Computed values

In experiments on unstrained Sb2O3 (orthorhombic, Pccn), the optical gap is 3.3 eV. When valentinite (antimony trioxide) (-2.25% uniaxial strain along [001]) is calculated with HSE06@PBE, the calculated smallest direct gap is 2.786 eV.
When Pb₃Sn₂Se₅ in I4/mmm (+1% biaxial strain in the (001) plane) is calculated with HSE06 hybrid DFT, the calculated smallest direct gap is 0.219 eV.
When Sr₂LaInTe₄ in P2/m is calculated with TPSS (remark: doubtful: the gap is so narrow that the bands may be crossed or inverted), the calculated smallest direct gap is 0.694 eV.
When ordered AlP₀.₂Sb₀.₈ in R3m (+1% biaxial strain in the (0001) plane) is calculated with HSE06 hybrid DFT, the calculated smallest direct gap is 0.897 eV, the hole mass (harmonic mean over directions) is 0.222 m_e, the energy relative to the unstrained cell is 2.172 meV/atom and the mean in-plane stress, positive in tension is 1.274 GPa.
As measured, unstrained ZnSe (F-43m) has a band gap of 2.58 eV (298 K). When ZnSe (zinc selenide) in P6₃mc (-2.4% uniaxial strain along [11-20]) is calculated with DFT-LDA, the calculated smallest direct gap is 1.084 eV.
When Rb₂PbI₄ in C2/m is calculated with r2SCAN meta-GGA, the calculated smallest direct gap is 2.991 eV.
We ran HSE06+D3(BJ) on Hf₂SnSSe₅ in P3m1 and found that its calculated smallest direct gap is 1.792 eV.
We ran GW (G0W0@r2SCAN) on Rb₂CdGeSe₄ in I4̄ and found that its calculated smallest direct gap is 2.998 eV and its median energy of the optical transitions is 6.709 eV.